| compound | space group | functional | mean atomic volume [Å³/atom] |
|---|---|---|---|
| Li6TaNbO8 | P2 | DFT (r2SCAN) | 9.3 |
| CsMn2F6 | P41212 | r²SCAN+rVV10 | 16.0 |
| Ag3Sb4O13 | R3m, no. 160 | DFT (r2SCAN) | 13.7 |
| N3S4Br | P21/m, no. 11 | r²SCAN+D4 | 21.6 |